Calculated properties

compound & symmetry & functional & n(Rb 4p) per atom summed over filled states & occupied Rb 4p band center relative to the valence band maximum [eV] & n(N 2p) per atom summed over filled states & occupied N 2p band center relative to the valence band maximum [eV] & n(O 2p) per atom summed over filled states & occupied O 2p band center relative to the valence band maximum [eV] \\
\hline
RbLi3(NO3)4 & R32 & DFT-r2SCAN & 6.0 & -8.58 & 1.8 & -8.01 & 4.5 & -3.38 \\